Computed values

[DFT (PBEsol)] LaRh2P2(100) surface (I4/mmm, #139), film thickness 8.3 Å: surface energy = 1.6 J/m2
[DFT (PBEsol)] hexagonal close-packed barium(0001) surface, film thickness 14.2 Å: surface energy = 0.4 J/m2